DFT results

| Compound | Symmetry | System | Functional | Remark | Result |
|---|---|---|---|---|---|
| K3W4O12 | Im-3m | - | PBE | - | near-Fermi-level density of states (DOS, window half-width ≈ 0.4 eV) 0.174 states/eV per atom |
| Nb2CN | C2/m | -4.5% biaxial strain in the (001) plane | PBEsol | - | near-Fermi-level density of states (DOS, window half-width ≈ 0.4 eV) 0.396 states/eV per atom |
| NbSi6C7 | R3m | - | revPBE | - | near-Fermi-level density of states (DOS, window half-width ≈ 0.4 eV) 0.149 states/eV per atom |
| SnZnS2 | P4/mmm | - | RPBE | - | near-Fermi-level density of states (DOS, window half-width ≈ 0.4 eV) 0.305 states/eV per atom |
| VSn4S9Se | P3m1 | - | r2SCAN | - | near-Fermi-level density of states (DOS, window half-width ≈ 0.4 eV) 0.160 states/eV per atom; near-E_F spin polarization 80.61 %; maximum local spin moment 1.373 μ_B |
| Hf3VS8 | P2/m | - | r2SCAN+rVV10 | - | near-Fermi-level density of states (DOS, window half-width ≈ 0.4 eV) 0.224 states/eV per atom; near-E_F spin polarization 79.68 %; maximum local spin moment 1.263 μ_B |
| RuIr2VO8 | Cmm2 | - | revPBE | - | near-Fermi-level density of states (DOS, window half-width ≈ 0.4 eV) 0.536 states/eV per atom; near-E_F spin polarization 15.64 %; maximum local spin moment 0.779 μ_B |
| Cu2SbBr | P3m1 | - | rSCAN | - | near-Fermi-level density of states (DOS, window half-width ≈ 0.4 eV) 0.397 states/eV per atom |
| PdNi | R-3m | - | LDA | - | near-Fermi-level density of states (DOS, window half-width ≈ 0.4 eV) 1.514 states/eV per atom; near-E_F spin polarization -56.63 %; maximum local spin moment 0.818 μ_B |
| Pb3C2Ge | P3m1 | - | PBEsol | - | near-Fermi-level density of states (DOS, window half-width ≈ 0.4 eV) 0.238 states/eV per atom |
| Sb2AlP3 | Cm | - | PBEsol | - | near-Fermi-level density of states (DOS, window half-width ≈ 0.4 eV) 0.304 states/eV per atom |
| Be12Ta | I4/mmm | - | PBE | - | near-Fermi-level density of states (DOS, window half-width ≈ 0.4 eV) 0.180 states/eV per atom |
| Au9InSn2 | P2 | - | PBEsol | - | near-Fermi-level density of states (DOS, window half-width ≈ 0.4 eV) 0.296 states/eV per atom |
| Li2Ge5 | P4/mbm | - | r2SCAN | doubtful: the k-mesh, or the interpolation on it, may be too coarse | near-Fermi-level density of states (DOS, window half-width ≈ 0.4 eV) 0.263 states/eV per atom |
| ZrTa6C7 | R-3m | at p = 16 GPa | r2SCAN | - | near-Fermi-level density of states (DOS, window half-width ≈ 0.4 eV) 0.268 states/eV per atom |
| ordered Hf0.25Ti0.75Si2 | Amm2 | under +6.75% shear between [100] and [010] | optB88-vdW | - | near-Fermi-level density of states (DOS, window half-width ≈ 0.4 eV) 0.292 states/eV per atom |
| ZrTa3Si2 | Pmc21 | +1.5% biaxial strain parallel to (001) | optB88-vdW | - | near-Fermi-level density of states (DOS, window half-width ≈ 0.4 eV) 0.610 states/eV per atom |
| hP12-tungsten diboride | - | - | TPSS | - | near-Fermi-level density of states (DOS, window half-width ≈ 0.4 eV) 0.276 states/eV per atom |
| nickel diselenide (NiSe2) | Pa-3 | - | r2SCAN | - | near-Fermi-level density of states (DOS, window half-width ≈ 0.4 eV) 0.595 states/eV per atom |
| WTa3Se6Te2 | P3m1 | - | rev-vdW-DF2 | doubtful | near-Fermi-level density of states (DOS, window half-width ≈ 0.4 eV) 0.575 states/eV per atom |
| dititanium carbide (Ti2C) | Fd-3m | -3% biaxial strain parallel to (001) | LDA | - | near-Fermi-level density of states (DOS, window half-width ≈ 0.4 eV) 0.565 states/eV per atom |
| germanium selenide (GeSe) | Ibam | at p = 2 GPa | LDA+SOC | - | near-Fermi-level density of states (DOS, window half-width ≈ 0.4 eV) 0.240 states/eV per atom |
| NbZrVN3 | Fmm2 | - | r2SCAN | - | near-Fermi-level density of states (DOS, window half-width ≈ 0.4 eV) 0.299 states/eV per atom; maximum local spin moment 1.512 μ_B |
| CdCu3O4 | Cm | - | PBEsol | - | near-Fermi-level density of states (DOS, window half-width ≈ 0.4 eV) 0.860 states/eV per atom |
| Mg10TlIn | C2 | -2.4% biaxial strain parallel to (001) | r2SCAN | - | near-Fermi-level density of states (DOS, window half-width ≈ 0.4 eV) 0.356 states/eV per atom; avg. in-plane stress (+ = tension) -1.840 GPa |
| Cd3S2Te | C2/m | - | LAK | - | near-Fermi-level density of states (DOS, window half-width ≈ 0.4 eV) 0.082 states/eV per atom |
| Fe3N4 | Fd-3m | - | r2SCAN | - | near-Fermi-level density of states (DOS, window half-width ≈ 0.4 eV) 0.520 states/eV per atom; near-E_F spin polarization -10.88 %; maximum local spin moment 2.322 μ_B |
| Ti4Pt3NiSi8 | Pm | -1% [001] uniaxial strain | PBE | - | near-Fermi-level density of states (DOS, window half-width ≈ 0.4 eV) 0.584 states/eV per atom; total energy per atom referenced to zero strain 0.578 meV atom⁻¹; axial stress under uniaxial loading (tensile positive) -1.339 GPa |
| Chevrel-phase NaMo6Se8 | - | +2.4% biaxial strain parallel to (0001) | GFN1-xTB (tight binding) | - | near-Fermi-level density of states (DOS, window half-width ≈ 0.4 eV) 1.014 states/eV per atom; total energy per atom referenced to zero strain 8.040 meV atom⁻¹; avg. in-plane stress (+ = tension) 2.156 GPa |
| MoCoAl10 | R-3 | under uniaxial strain of -1.5% in the [1-100] direction, other dimensions fixed | PBE | - | near-Fermi-level density of states (DOS, window half-width ≈ 0.4 eV) 0.451 states/eV per atom |
| MoC2 | P63/mmc | - | r2SCAN | - | near-Fermi-level density of states (DOS, window half-width ≈ 0.4 eV) 0.213 states/eV per atom |
| Ag11CuSn4 | Amm2 | - | PBEsol | - | near-Fermi-level density of states (DOS, window half-width ≈ 0.4 eV) 0.260 states/eV per atom |